Computed values

Cu4In3AlO8 [P2/m], +0.5% uniaxial strain along [001] by PET-OMAD-S (machine-learned potential) → volume per atom 12.7 Å³/atom
Cd$_{4}$S$_{2}$SeTe [Pm] by Stillinger-Weber (force field) → volume per atom 27.6 Å³/atom